Formula, Symmetry, System, Theory, Remark, Result
La₂O₃, "P3̄m1, No. 164", "A-type structure, uniaxial tension along [21̄1̄0], all other stress components relaxed", DFT-PBEsol, the same calculation in r2SCAN missed its lab check; in r2SCAN an instability sets in before the peak, ideal tensile strength (first maximum of the true stress) 16.1 GPa
Cu, Fm-3m, "ordered alloy with Pt on 1 of 16 Cu sites, neutral Cu15Pt cell of symmetry Im-3m, in tension along [110], other stresses relaxed", DFT-r2SCAN, not checked against measurements; earlier instabilities weren't tested, ideal tensile strength (first maximum of the true stress) 5.51 GPa; engineering strain at the peak of the tensile stress–strain curve 7.5 %